Ag$_2$ZnF$_5$ in Cmcm, no. 63, (010) face, 10.8 Å thick film; r2SCAN+SOC; electronic DOS in a window of about ±0.2 eV centered on the Fermi energy: 0.494 states/eV per atom
NpS$_2$ in P4/nmm, no. 129, As-for-S substitution (AsS) (8-fold site), 1 out of 16; LDA; electronic DOS in a window of about ±0.4 eV centered on the Fermi energy: 1.933 states/eV per atom; spin polarisation near the Fermi level: 89.35 %; net magnetic moment of the simulation cell (spin only): 28.7 μ_B; max. atomic spin moment m$_s$: 3.267 μ_B